DFT results

formula; symmetry; functional; result; lab value
2H-TaS2; -; r2SCAN+rVV10; "mass density 6.96 g/cm³; formation energy ΔEcp relative to the most competing phases -12 meV per atom; DOS at the Fermi level 0.56 per eV per atom"; density = 6.86 g/cm³ (hexagonal)
ZnV7O17 (zinc vanadium oxide); P-1, #2; r2SCAN; "mass density 3.25 g/cm³; formation energy ΔEcp relative to the most competing phases 22 meV per atom; crystal binding energy relative to isolated atoms 5.77 eV/atom"; -